Zr in P63/mmc, Ir on Zr's site at the prismatic ⟨a⟩ edge dislocation, Burgers vector 1/3⟨11-20⟩, line along [0001], glide plane (1-100), one defect per 10.2 Å of line by PBEsol -> distance from Ir to its nearest atom (in the bulk) 2.70 Å, Löwdin charge of Ir (in the bulk) 0.16 e
extra Ir atom in porous OSG (SiCOH) with CH3:Si = 2:3, charge state +1, ground-state site in each structural model, averaged over models by r²SCAN (remark: this method missed its lab check; the glass is a bond-switching model) -> distance from Ir to its nearest atom 1.55 Å